{"formula": "Ba2CuO2F", "sg": "R-3m, rhombohedral", "case": "+2% biaxial strain in (0001), no Poisson relaxation", "xc": "SevenNet-l3i5 (machine-learned potential)", "E_strain [meV/atom]": 5.781, "mean in-plane stress (negative in compression) [GPa]": 1.965}
{"formula": "zinc-blende GaAs", "case": "biaxially strained by +2% in the (110) plane", "xc": "Tersoff (force field)", "E_strain [meV/atom]": 7.700, "mean in-plane stress (negative in compression) [GPa]": 2.703}